orthorhombic Hf0.5Zr0.5O2 between W(001) electrodes with 6.0 more O per nm², W atom (bonded to 2 O at 2.08 to 2.09 Å and 7 W at 2.66 to 3.47 Å; 2.8 Å from the defect's centre; in the electrode's outer plane that the polarization points towards) at F on O's site (2.4 Å into the orthorhombic Hf0.5Zr0.5O2 from the electrode's outer plane that the polarization points towards) in a stack by PBEsol ΔSCF on r²SCAN geometries (remark: atoms' shifts narrowly missed their lab check; one small model of the interface; the stack has a lower, rebuilt form) -> core-level W 4f binding-energy shift (relative to the same atom without the defect) -0.14 eV, initial-state part of the W 4f shift (relative to the same atom without the defect) -0.12 eV, final-state (screening) part of the W 4f shift (relative to the same atom without the defect) -0.02 eV
molybdenite (MoS₂) (P6₃/mmc), C–W defect pair (C_{S}–W_{Mo}), 2H polytype, at the measured lattice, charge 0, atom: W with 1 C at 2.02 Å and 5 S at 2.40 to 2.44 Å, part of the defect by r²SCAN ΔSCF (remark: such values missed their lab check, which had only other elements) -> core-level W 4f binding-energy shift (relative to W on Mo's site at charge 0) -0.17 eV, initial-state part of the W 4f shift (relative to W on Mo's site at charge 0) -0.20 eV, final-state (screening) part of the W 4f shift (relative to W on Mo's site at charge 0) 0.03 eV
W(110)/m-HfO₂(010)/W(110) MIM structure with 5.6 added oxygen atoms per nm², W atom (bonded to 1 O at 1.99 Å and 10 W at 2.64 to 3.28 Å; 2.3 Å from the defect's centre; in the electrode's outer plane) at an O vacancy (1.8 Å into the monoclinic HfO2(010) from the electrode's outer plane) in a stack by LAK ΔSCF on r²SCAN geometries (remark: atoms' shifts narrowly missed their lab check; one small model of the interface) -> core-level W 4f binding-energy shift (relative to the same atom without the defect) -0.29 eV
W(110)/a-SiO₂/W(110) stack with 1.8 extra O atoms per nm², W atom (bonded to 1 O at 2.02 Å and 10 W at 2.67 to 3.21 Å; bonded to the added O; 4.4 Å into the electrode from the electrode's other outer plane) at interstitial O (3.6 Å into the electrode from the electrode's outer plane) in a stack by PBEsol ΔSCF on r²SCAN geometries (remark: atoms' shifts narrowly missed their lab check; one small model of the interface; the stack has a lower, rebuilt form) -> core-level W 4f binding-energy shift (relative to the same atom without the defect) 0.17 eV, initial-state part of the W 4f shift (relative to the same atom without the defect) 0.24 eV, final-state (screening) part of the W 4f shift (relative to the same atom without the defect) -0.07 eV